{"compound": "PbSn2ZnSe3S", "space_group": "Cm", "method": "PBEsol0+SOC", "calculated band-gap energy [eV]": 1.54}
{"compound": "Ti4PAsBiSb", "space_group": "P2/m", "system": "-1.5% biaxial strain in the (001) plane", "method": "MACE-MPA-0 (machine-learned potential)", "remark": "without LO-TO splitting", "ω_max(Γ) [cm^-1]": 402}
{"compound": "HgZn7S6Te2", "space_group": "P3m1", "system": "+3% biaxial strain in the (0001) plane", "method": "DFT-r2SCAN", "strain perpendicular to the (0001) plane [%]": -1.760}
{"compound": "Sr4SiGeO8", "space_group": "F222", "method": "PET-OMat-S (machine-learned potential)", "min. optical phonon freq. at Γ (imag. as negative) [cm^-1]": 73.87}